EtCOOH adsorbed on hydroxylated α-Al2O3(0001), with 15.3 bridging OH per nm², coverage 0.73 per nm², intact | HSE06-D3//r²SCAN+rVV10 (remark: not checked against measurements) | adsorption energy, defined as E(adsorbate/surface) − E(surface) − E(free adsorbate): -1.03 eV
Cl in place of one Si atom 0.5 Å below the Si/Ti-terminated C54-TiSi2(131) surface, axes a < b < c, Cl relaxes off the site | rev-vdW-DF2 (remark: this method missed its lab check on pure metals; metastable, as the impurity lies lower away from the site) | E_f(Cl_Si) vs. HCl(g) − 0.5 H2(g) and solid Si: 0.31 eV | energy of the impurity at this site relative to the same kind of site 4.6 Å deep (negative means more stable here): -1.24 eV
the aqueous cleavage of the Si-As bond of SiH2(OH)-AsH2 (a cluster model of arsenic-doped silicon) by HF, 3 further explicit waters, etchant at 1 mol/L, associative path | DLPNO-CCSD(T)/CBS//B3LYP-D4 plus ωB97M-V/SMD solvation (remark: this method missed its lab check) | ΔG of the reactant complex vs. separated reactants (25 °C): 27.0 kJ/mol | Gibbs free energy of the first transition state (Si-F bond formation and 2 H transfers) relative to the separated reactants at 25 °C: 70.8 kJ/mol | ΔG(INT) vs. separated reactants (adduct, 25 °C): 54.0 kJ/mol | ΔG‡ of TS2 (Si–As scission with 2 H transfers, 25 °C) measured from the separated reactants: 66.0 kJ/mol | ΔG of the product complex vs. separated reactants (25 °C): -66.5 kJ/mol
m-hafnium oxide, Si substitutional on Hf (SiHf), charge +1, spin 1/2, about C1 symmetry, nucleus: O with 3 Hf at 2.07 to 2.19 Å and 1 O at 2.19 Å, with the most spin | r²SCAN on HSE06 geometries | e²qQ/h for ¹⁷O: -6.83 MHz | integrated spin magnetization in the atom's Voronoi volume: 0.478 electrons
clean Ru(0001) surface, inhibitor layer of 1-hexyne (bound by BuCCH → C6H9* + ½ H2), lateral cell area: 1.57 nm² | RPBE//r²SCAN+rVV10 (remark: r2SCAN+rVV10 missed its lab check on layers' densities and losses) | mean reaction energy of the molecules added between 0 and 0.6 per nm²: -1.51 eV | mean reaction energy of the molecules added between 0.6 and 1.3 per nm²: -1.29 eV | mean reaction energy of the molecules added between 1.3 and 1.9 per nm²: -1.21 eV | mean reaction energy of the molecules added between 1.9 and 2.5 per nm²: -1.16 eV | mean reaction energy of the molecules added between 2.5 and 3.8 per nm²: -1.08 eV | mean reaction energy of the molecules added between 3.8 and 4.4 per nm²: -1.44 eV
substitutional Cl on Ru sites at the Σ3 (111)[1-10] STGB in CsCl-structured RuAl, 1.62 solute atoms/nm² | PBEsol + Landauer transport (remark: the same calculation in r2SCAN missed its lab check on pure metals' clean boundaries; the functionals differ widely on the added resistance; may not be converged) | solute-induced increase in specific grain boundary resistance: -0.010 fΩ m² | resistance-area product: 1.49 fΩ m² | average reflection probability R: 67.3 % | Landauer conductance per unit area: 0.4521 ×10¹⁵ S/m²
an isolated pair of neutral N and Sr atoms, lowest electronic state found | scalar-relativistic r²SCAN | energy spacing of the two most stable electronic configurations identified at an interatomic distance of 0.25 Å: 0.10 eV | energy spacing of the two most stable electronic configurations identified at an interatomic distance of 0.3 Å: 0.59 eV | energy spacing of the two most stable electronic configurations identified at an interatomic distance of 0.35 Å: 0.42 eV | energy spacing of the two most stable electronic configurations identified at an interatomic distance of 0.4 Å: 0.64 eV | energy spacing of the two most stable electronic configurations identified at an interatomic distance of 1.8 Å: 0.82 eV | energy spacing of the two most stable electronic configurations identified at an interatomic distance of 2 Å: 0.12 eV
dried amorphous SiO2 substrate with exposed, strained silicon sites and 1.4 × 10¹⁴ free OH groups per cm², surface O atom (bonded to Si, and to Si of the adsorbate; 2.5 Å below the adsorbate-free surface's top heavy atom) beside reacted trisilylamine (split into H6NSi2 (on Si) and SiH3 (on O)), 0.69 nm⁻² coverage | r²SCAN ΔSCF on r²SCAN+rVV10 geometries (remark: its lab check passed, but had no case like this; one small patch, and a learned potential made the glass; the surface is metastable, as it has a lower form; other products may be lower) | O 1s core ionization energy (relative to the vacuum level of the surface with no adsorbate, calibrated using one experimental peak): 537.80 eV | oxygen 1s core-electron binding energy shift (ΔCEBE) from the same level in the substrate: -0.37 eV | initial-state O 1s chemical shift referenced to the substrate signal: -0.18 eV | final-state (screening) contribution to the O 1s binding energy shift from the substrate line: -0.19 eV
gaseous Nb(SH), name: (sulfanyl)niobium | CCSD(T)//ωB97X-D3(BJ) (remark: not checked against measurements; spin-contaminated) | vertical electron affinity (VEA): 1.03 eV
gaseous GaH2(OEt), name: ethoxodihydridogallium | ωB97X-D3(BJ) | Hirshfeld charge on Ga: 0.49 e | Hirshfeld charge q per single-atom H ligand on the central Ga: -0.12 e | Hirshfeld partial charge of the ethoxo group: -0.26 e
amorphous 10:1:1 indium-gallium-zinc oxide, O atom (neighbours In at 2.06 Å (which has 4 O), In at 2.20 Å (6 O), In at 2.20 Å (6 O), In at 2.42 Å (5 O); 2.83 Å from the defect) at an O vacancy (charge 0; the missing O was bonded to 2 In and 1 Ga; nearest metals Ga at 1.8 Å, In at 2.1 Å, In at 2.6 Å, In at 3.1 Å and In at 3.2 Å) | LAK with a full core hole on r²SCAN geometries (remark: such values missed their lab check; a learned potential made the glass; it may ionize in a larger cell) | O K-edge absorption onset shift relative to the same atom without the defect: -0.60 eV | E_centroid(with defect) − E_centroid(without defect) for the same atom's O K-edge absorption: 0.08 eV
amorphous In-Ga-Zn oxide (In:Ga:Zn = 4:2:3), O atom (bonded to 2 In and 1 Zn; 3.39 Å from the defect) at interstitial H (charge -1; as H on metal; nearest metals In at 2.0 Å, In at 2.0 Å, In at 2.3 Å, Zn at 3.0 Å and Zn at 3.0 Å) | HSE06 on r²SCAN geometries (remark: such values missed their lab check; a learned potential made the glass; usually not the lowest form at this charge; includes a lasting rearrangement of the glass) | C_Q (e²qQ/h) of ¹⁷O: 5.99 MHz